Simulation summary

AgIn₃ (space group Cmmm) by PBE (remark: doubtful: it includes the strain energy of another functional's geometry) => energy of formation 0.06 eV/atom
Sc3InGaN5 (space group Cm), +2.4% biaxial strain in the (001) plane by PBEsol => volume 11.5 Å³/atom
B₄N₃P (space group P-6m2) by GFN1-xTB (tight binding) (remark: doubtful: it relaxed to a cell whose proportions differ from the given one's by over 8%; without LO-TO splitting) => top optical phonon 1801 cm-1
WSTe (space group P-6m2) by r2SCAN+D3(BJ) => volume 21.4 Å³/atom